With r²SCAN+rVV10, we obtain for C6H8Cl8N4Pt [Pnnm] a 5d orbital population per Pt atom (occupied states) of 8.0, a centroid of the occupied Pt 5d PDOS (E_VBM = 0) of -3.26 eV, a 2p orbital population per C atom (occupied states) of 2.5, a centroid of the occupied C 2p PDOS (E_VBM = 0) of -5.13 eV, a 2p orbital population per N atom (occupied states) of 3.6 and a centroid of the occupied N 2p PDOS (E_VBM = 0) of -6.56 eV.
Calculations on orthorhombic ordered Ba₀.₅Ca₀.₅Mg₃ [Amm2] with r2SCAN yield a 5p orbital population per Ba atom (occupied states) of 6.0 and a centre of gravity of the occupied Ba 5p states with respect to the Fermi energy of -13.72 eV.
With r2SCAN, we obtain for LaAgGaAl2 [Imm2] a 4s orbital population per Ga atom (occupied states) of 1.1, a centre of gravity of the occupied Ga 4s states with respect to the Fermi energy of -6.93 eV, a 4p orbital population per Ga atom (occupied states) of 2.4, a centre of gravity of the occupied Ga 4p states with respect to the Fermi energy of -2.64 eV, a 3p orbital population per Al atom (occupied states) of 2.2 and a centre of gravity of the occupied Al 3p states with respect to the Fermi energy of -2.98 eV.
Calculations on monoclinic Ce₈TiS₁₇ [C2/m] with r2SCAN yield a 5d orbital population per Ce atom (occupied states) of 2.0, a 4f orbital population per Ce atom (occupied states) of 1.0, a centroid of the occupied Ce 4f PDOS (E_VBM = 0) of -1.24 eV, a 3d orbital population per Ti atom (occupied states) of 2.6, a 3p orbital population per S atom (occupied states) of 4.5 and a centroid of the occupied S 3p PDOS (E_VBM = 0) of -2.59 eV.
With r²SCAN+rVV10, we obtain for hexagonal Ca₁₀Bi₃Sb₃ [P6̄2m] a 6s orbital population per Bi atom (occupied states) of 1.8, a centre of gravity of the occupied Bi 6s states with respect to the Fermi energy of -11.27 eV, a 6p orbital population per Bi atom (occupied states) of 4.9, a centre of gravity of the occupied Bi 6p states with respect to the Fermi energy of -2.66 eV, a 5s orbital population per Sb atom (occupied states) of 1.8 and a centre of gravity of the occupied Sb 5s states with respect to the Fermi energy of -9.62 eV.
Calculations on cubic Tb₃Ir₄Ge₁₃ [Pm3̄n] with r2SCAN yield a 5d orbital population per Tb atom (occupied states) of 2.2, a centre of gravity of the occupied Tb 5d states with respect to the Fermi energy of -3.67 eV, a 5d orbital population per Ir atom (occupied states) of 8.0, a centre of gravity of the occupied Ir 5d states with respect to the Fermi energy of -3.73 eV, a 4s orbital population per Ge atom (occupied states) of 1.5 and a centre of gravity of the occupied Ge 4s states with respect to the Fermi energy of -8.71 eV.
With r2SCAN, we obtain for Ta3Ru4 [Pnma] a 5d orbital population per Ta atom (occupied states) of 3.7, a centre of gravity of the occupied Ta 5d states with respect to the Fermi energy of -3.70 eV, a 4d orbital population per Ru atom (occupied states) of 7.3 and a centre of gravity of the occupied Ru 4d states with respect to the Fermi energy of -3.39 eV.
Calculations on Cs3V2Cl9 [P63/mmc] with r²SCAN+U+rVV10 yield a 5p orbital population per Cs atom (occupied states) of 6.0, a centroid of the occupied Cs 5p PDOS (E_VBM = 0) of -6.77 eV, a 3d orbital population per V atom (occupied states) of 3.4, a centroid of the occupied V 3d PDOS (E_VBM = 0) of -1.92 eV, a 3p orbital population per Cl atom (occupied states) of 5.5 and a centroid of the occupied Cl 3p PDOS (E_VBM = 0) of -2.41 eV.
Calculations on monoclinic Na₂ThUN₄ [P2/m] with r2SCAN yield a 5f orbital population per U atom (occupied states) of 2.6, a centroid of the occupied U 5f PDOS (E_VBM = 0) of -1.43 eV, a 2p orbital population per N atom (occupied states) of 3.9 and a centroid of the occupied N 2p PDOS (E_VBM = 0) of -1.88 eV.
Calculations on monoclinic CaNi₃P₂ [C2/m] with r2SCAN yield a 3d orbital population per Ni atom (occupied states) of 8.9, a centre of gravity of the occupied Ni 3d states with respect to the Fermi energy of -2.28 eV, a 3p orbital population per P atom (occupied states) of 4.1 and a centre of gravity of the occupied P 3p states with respect to the Fermi energy of -4.65 eV.
With r²SCAN+U, we obtain for W7O17(PO4)2 [P21/c] a 5d orbital population per W atom (occupied states) of 3.0, a centre of gravity of the occupied W 5d states with respect to the Fermi energy of -6.50 eV, a 3p orbital population per P atom (occupied states) of 1.0, a centre of gravity of the occupied P 3p states with respect to the Fermi energy of -7.56 eV, a 2p orbital population per O atom (occupied states) of 4.9 and a centre of gravity of the occupied O 2p states with respect to the Fermi energy of -5.09 eV.
Calculations on tetragonal Sr₂Ga₃Al₄Si [P4̄m2] with r2SCAN yield a 3p orbital population per Si atom (occupied states) of 2.9 and a centre of gravity of the occupied Si 3p states with respect to the Fermi energy of -3.54 eV.
With r²SCAN+U, we obtain for Sr2MnMoO6 [P1] a 3d orbital population per Mn atom (occupied states) of 5.0, a centroid of the occupied Mn 3d PDOS (E_VBM = 0) of -3.74 eV, a 4d orbital population per Mo atom (occupied states) of 3.4, a centroid of the occupied Mo 4d PDOS (E_VBM = 0) of -5.76 eV, a 2p orbital population per O atom (occupied states) of 5.1 and a centroid of the occupied O 2p PDOS (E_VBM = 0) of -4.06 eV.
With r2SCAN, we obtain for tetragonal Mn₂PtAl [I4̄m2] a 3d orbital population per Mn atom (occupied states) of 5.6, a centre of gravity of the occupied Mn 3d states with respect to the Fermi energy of -3.45 eV, a 5d orbital population per Pt atom (occupied states) of 9.0, a centre of gravity of the occupied Pt 5d states with respect to the Fermi energy of -4.45 eV, a 3p orbital population per Al atom (occupied states) of 2.7 and a centre of gravity of the occupied Al 3p states with respect to the Fermi energy of -4.08 eV.
With r2SCAN, we obtain for rhombohedral CePtAl₄Ge₂ [R3̄m] a 5d orbital population per Ce atom (occupied states) of 2.0, a centre of gravity of the occupied Ce 5d states with respect to the Fermi energy of -2.77 eV, a 4f orbital population per Ce atom (occupied states) of 1.2, a centre of gravity of the occupied Ce 4f states with respect to the Fermi energy of -0.25 eV, a 5d orbital population per Pt atom (occupied states) of 9.0 and a centre of gravity of the occupied Pt 5d states with respect to the Fermi energy of -4.71 eV.
With r2SCAN, we obtain for Gd3CuSnS7 [P63] a 5d orbital population per Gd atom (occupied states) of 1.8, a 4f orbital population per Gd atom (occupied states) of 7.1, a centroid of the occupied Gd 4f PDOS (E_VBM = 0) of -4.81 eV, a 3d orbital population per Cu atom (occupied states) of 9.7, a centroid of the occupied Cu 3d PDOS (E_VBM = 0) of -1.71 eV and a 5s orbital population per Sn atom (occupied states) of 1.2.